rhombohedral TiBaO$_3$ [#160], substitutional Cd on the Ti site; DFT-r2SCAN; distance from the Cd atom to its nearest neighbour, O (charge 0): 2.19 Å; displacement of the Cd atom from the lattice site (charge 0): 0.12 Å